formula & system & functional & remark & result \\
\hline
amorphous Ga-Zn oxide (Ga:Zn = 5:1) & Ga atom (bonded to 4 O at 1.80 to 1.89 Å) (the lower in coupling of 2 such), defect-free, quenched sample 2 & r2SCAN & such values missed their lab check; a learned potential made the glass & ⁷¹Ga quadrupole coupling constant (C_Q) -16.9 MHz; asymmetry parameter of the nuclear quadrupole interaction 0.80 \\
amorphous In-Ga-O with In:Ga = 1:2 & Ga atom (bonded to 5 O; 2.21 Å from the defect) at interstitial H (charge -1; as H on metal; nearest metals Ga at 1.5 Å, Ga at 2.2 Å, Ga at 2.8 Å, Ga at 3.1 Å and Ga at 3.7 Å) & HSE06 on r2SCAN geometries & such values missed their lab check; a learned potential made the glass; usually not the lowest form at this charge; includes a lasting rearrangement of the glass & ⁷¹Ga quadrupole coupling constant (C_Q) -24.6 MHz \\
amorphous InGaZnO_x (In/Ga/Zn molar ratio 2/1/1) & Ga atom (bonded to 4 O; 3.97 Å from the defect) at an O vacancy holding one H (charge +1; as H on metal; the missing O was bonded to 1 In and 2 Ga; nearest metals In at 1.9 Å, Ga at 2.4 Å, Ga at 2.7 Å, Zn at 3.2 Å and Zn at 3.3 Å) & r2SCAN & such values missed their lab check; a learned potential made the glass & ⁷¹Ga quadrupole coupling constant (C_Q) -17.5 MHz; asymmetry parameter of the nuclear quadrupole interaction 0.53 \\
amorphous InGaZnO_x (In/Ga/Zn molar ratio 2/2/1) & Ga atom (bonded to 4 O; 2.85 Å from the defect) at interstitial H (charge +1; as a hydroxyl; nearest metals Ga at 2.3 Å, Zn at 2.6 Å, Ga at 2.9 Å, In at 3.1 Å and Ga at 3.2 Å) & HSE06 on r2SCAN geometries & such values missed their lab check; a learned potential made the glass; includes a lasting rearrangement of the glass & ⁷¹Ga quadrupole coupling constant (C_Q) -19.6 MHz \\
amorphous In-Ga-Zn oxide (In:Ga:Zn = 1:3:2) & Ga atom (bonded to 5 O at 1.87 to 2.22 Å), defect-free, quenched sample 2 & LAK on r2SCAN geometries & such values missed their lab check; a learned potential made the glass & ⁷¹Ga quadrupole coupling constant (C_Q) 39.1 MHz \\
glassy InGaZnO₄ & Ga atom (with a share of the trapped electrons; neighbours O at 1.96, 2.05 and 2.11 Å; nearest metal Zn at 2.54 Å; 3.35 Å from the defect) at an O vacancy (charge 0; the missing O was bonded to 2 Ga and 1 Zn; nearest metals Ga at 1.1 Å, Zn at 2.1 Å, Ga at 2.8 Å, Ga at 3.0 Å and Ga at 3.2 Å) & HSE06 on r2SCAN geometries & such values missed their lab check; a learned potential made the glass & ⁷¹Ga quadrupole coupling constant (C_Q) -32.1 MHz; asymmetry parameter of the nuclear quadrupole interaction 0.52 \\
amorphous InGaZnO_x (In/Ga/Zn molar ratio 1/3/6) & Ga atom (with a share of the trapped electrons; neighbours O at 1.89, 1.92 and 1.97 Å; nearest metal Ga at 2.41 Å; 1.69 Å from the defect) at an O vacancy holding one H (charge -1; as H on metal; the missing O was bonded to 1 In, 2 Ga and 1 Zn; nearest metals Ga at 1.7 Å, Ga at 1.7 Å, Zn at 1.9 Å, In at 2.6 Å and Ga at 3.2 Å) & LAK on r2SCAN geometries & such values missed their lab check; a learned potential made the glass; metals trap two of the electrons, and in HSE06 such forms are almost never as stable as charge +1 & ⁷¹Ga quadrupole coupling constant (C_Q) -22.0 MHz; asymmetry parameter of the nuclear quadrupole interaction 0.23 \\
amorphous In-Ga-O with In:Ga = 1:5 & Ga atom (bonded to 4 O and 1 H; to 4 O without the defect; 2.04 Å from the defect) at an O vacancy holding one H (charge -1; as H on metal; the missing O was bonded to 3 Ga; nearest metals Ga at 2.1 Å, Ga at 2.2 Å, Ga at 2.3 Å, Ga at 3.1 Å and Ga at 3.7 Å) & r2SCAN & such values missed their lab check; a learned potential made the glass; metals trap two of the electrons, and in HSE06 such forms are almost never as stable as charge +1; includes a lasting rearrangement of the glass & ⁷¹Ga quadrupole coupling constant (C_Q) 19.1 MHz; asymmetry parameter of the nuclear quadrupole interaction 0.86 \\
amorphous Ga-Zn-O with Ga:Zn = 2:1 & Ga atom (neighbours O at 1.82, 1.90 and 1.91 Å; H at 1.58 Å; nearest metal Ga at 3.23 Å; 1.58 Å from the defect) at an O vacancy holding two H (charge 0; as two H on metals; the missing O was bonded to 3 Ga; nearest metals Ga at 1.9 Å, Ga at 2.0 Å, Ga at 2.4 Å, Ga at 3.3 Å and Ga at 3.4 Å) & LAK on r2SCAN geometries & such values missed their lab check; a learned potential made the glass & ⁷¹Ga quadrupole coupling constant (C_Q) -14.6 MHz; asymmetry parameter of the nuclear quadrupole interaction 0.33 \\
glassy Ga₂O₃ & Ga atom (bonded to 6 O; 3.85 Å from the defect) at an O vacancy holding one H (charge +1; as H on metal; the missing O was bonded to 3 Ga; nearest metals Ga at 1.7 Å, Ga at 2.5 Å, Ga at 2.6 Å, Ga at 3.6 Å and Ga at 3.6 Å) & LAK on r2SCAN geometries & such values missed their lab check; a learned potential made the glass; includes a lasting rearrangement of the glass & ⁷¹Ga quadrupole coupling constant (C_Q) -18.9 MHz \\
amorphous InGaZnO_x (In/Ga/Zn molar ratio 4/2/3) & Ga atom (bonded to 5 O at 1.87 to 2.00 Å), defect-free, quenched sample 1 & LAK on r2SCAN geometries & such values missed their lab check; a learned potential made the glass & ⁷¹Ga quadrupole coupling constant (C_Q) 13.2 MHz \\
amorphous InGaZnO_x (In/Ga/Zn molar ratio 3/1/2) & Ga atom (bonded to 4 O; 2.90 Å from the defect) at an O vacancy holding one H (charge +1; as H on metal; the missing O was bonded to 1 In, 1 Ga and 2 Zn; nearest metals Zn at 2.0 Å, Zn at 2.0 Å, In at 2.5 Å, Ga at 2.9 Å and Ga at 3.2 Å) & HSE06 on r2SCAN geometries & such values missed their lab check; a learned potential made the glass & ⁷¹Ga quadrupole coupling constant (C_Q) 20.9 MHz \\